tetragonal Ag6AuCuSc4 (I4mm, #107); DFT (r2SCAN); energy of formation -0.37 eV per atom